First-principles data

Li₂SnPbI₆ in P4/mmm | DFT (PBEsol) | formation energy: -0.68 eV/atom
AuAg2 in I4/mmm | DFT (PBE) (remark: doubtful: it includes the strain energy of another functional's geometry) | formation energy: 0.01 eV/atom
InGaS₃ in R3c | DFT (PBE) (remark: doubtful) | mean distance to the nearest neighbour: 2.436 Å | shortest distance from S to its first shell of neighbours: 2.399 Å
RhPtAl₂ in P4/mmm, (001)-plane biaxial strain: -1.5% | DFT (r2SCAN) | calculated band gap: 0.00 eV
BAlSb₂ in R3m | DFT (PBE) | volume: 24.1 Å³/atom
MnBiSbTe₄, 2D sheet | WC | net magnetic moment: 0.71 μB/atom
Pt₃PdSi₄ in Pm, (100)-plane biaxial strain: +3.6% | DFT (PBE) | density of states within about 0.2 eV of the Fermi level: 0.304 states/eV per atom | energy relative to the unstrained cell: 32.25 meV/atom | mean in-plane stress, positive in tension: 8.537 GPa
MgSnAs₂ in R3m, uniaxial strain ε = -1.5% along [0001] | DFT (PBE) (remark: doubtful) | density of states within about 0.2 eV of the Fermi level: 0.060 states/eV per atom